## Sb2Se2Te (R-3m)
DD-RSH-CAM+SOC results
theoretical band gap: 0.5 eV